r2SCAN predicts that Nb_Zr[0] (site 1 of 3) in tetragonal Zr3Nb3C2N4 (P4mm) (48-atom cell) has a mean outward relaxation of the nearest neighbours around the defect of 0.008 Å and a greatest distance moved by any host atom of 0.048 Å.